formula	functional	remark	static dielectric constant
amorphous Hf54Ti30Ta16 oxide	r²SCAN	a learned potential made the glass	22.1
non-crystalline 59.8SiO2–12.8B2O3–9.1La2O3–18.3TiO2 (mol%)	r²SCAN	a learned potential made the glass	7.87
non-crystalline Ge48As5S25Se22	r²SCAN	a learned potential made the glass	18.2
non-crystalline Si93O7 (2.305 g/cc)	r²SCAN	a learned potential made the glass	15.2
non-crystalline B55N23H22 (2.413 g/cc)	r²SCAN	a learned potential made the glass	9.11
non-crystalline 79.5ZnO–20.5Ga2O3 (mol%)	r²SCAN	a learned potential made the glass	11.8
non-crystalline 9.3Nb2O5–90.7TeO2 (mol%)	r²SCAN	a learned potential made the glass	27.2
non-crystalline Si77N18B5 (2.387 g/cc)	r²SCAN	a learned potential made the glass	15.5
non-crystalline Si0.79Sr0.21O0.519N0.847	r²SCAN	a learned potential made the glass	9.04
amorphous Si54P27Ti19 oxide	r²SCAN	a learned potential made the glass	5.90
amorphous Al72La28 oxide	r²SCAN	a learned potential made the glass	12.9
non-crystalline 53.7In2O3–26ZnO–8.9Ga2O3–11.4SnO2 (mol%)	r²SCAN	a learned potential made the glass	14.5
non-crystalline La0.68Hf0.32O1.146N0.342	r²SCAN	a learned potential made the glass	25.4
non-crystalline As19Se76S5	r²SCAN	a learned potential made the glass	9.64
non-crystalline 60.9Y2O3–20.9Lu2O3–18.2SiO2 (mol%)	r²SCAN	a learned potential made the glass	17.5
non-crystalline 70.9In2O3–17.1SiO2–12WO3 (mol%)	r²SCAN	a learned potential made the glass	16.4